DFT results

Task: estimate the r2SCAN+rVV10 result for the (110) facet of V2O5 (I4/mmm).
Answer: ionization energy 7.1 eV

Task: estimate the r2SCAN result for the (100) facet of SrGeN2 (P2_1/c).
Answer: ionization energy 2.9 eV

Task: estimate the r2SCAN+U result for the (110) facet of MnNiZnF6 (P4_2nm).
Answer: ionization energy 6.7 eV

Q: What does r2SCAN+rVV10 give for the (11-20) facet of AlGaAs2 (P3m1)?
A: The ionization energy is 5.4 eV.

Task: estimate the r2SCAN+rVV10 result for the (11-20) facet of GaCd2AsS2 (P3m1).
Answer: ionization energy 5.8 eV

Task: estimate the r2SCAN result for the (110) facet of CrF2 (P4_2/mnm).
Answer: ionization energy 4.7 eV

Q: What does r2SCAN+rVV10 give for the (110) facet of AlRbTe2 (I4/mcm)?
A: The ionization energy is 3.2 eV.

Q: What does r2SCAN give for the (10-1) facet of Bi2CaO4 (C2/c)?
A: The ionization energy is 5.2 eV.

Task: estimate the r2SCAN+rVV10 result for the (10-14) facet of Cd4KP3 (R-3m).
Answer: ionization energy 3.9 eV

Task: estimate the r2SCAN result for the (111) facet of VMgN2 (P2/c).
Answer: ionization energy 3.3 eV

Task: estimate the r2SCAN+rVV10 result for the (0001) facet of ScSbO3 (R-3).
Answer: ionization energy 5.6 eV

Q: What does r2SCAN give for the (100) facet of ScSbO4 (Cmmm)?
A: The ionization energy is 7.7 eV.

Task: estimate the r2SCAN result for the (102) facet of Be2GeSiN4 (I-42m).
Answer: ionization energy 6.3 eV

Task: estimate the r2SCAN result for the (001) surface of PbTi3O7 (P21/m).
Answer: ionization energy 5.7 eV

Task: estimate the r2SCAN result for the (12-1) facet of K2Ba7O16 (P-1).
Answer: ionization energy 3.7 eV

Q: What does r2SCAN give for the (01-12) facet of Sc4Ba3O9 (R-3)?
A: The ionization energy is 4.3 eV.